When a complex of a germanium atom occupying a lanthanum lattice site and an aluminum atom occupying a lanthanum lattice site in hexagonal lanthanum oxide (space group P3̄m1, #164) (charge 0, spin 1/2, about C1 symmetry, nucleus: La with 7 O at 2.34 to 2.76 Å, 3.8 Å from the atom with the most spin, mean of 2 alike) is calculated with HSE (remark: this charge is never the stable one; the isotropic part lacks core polarization), the isotropic ¹³⁹La hyperfine coupling a is 27.7 MHz and the axial ¹³⁹La hyperfine coupling b (A∥ = a + 2b) is 2.07 MHz.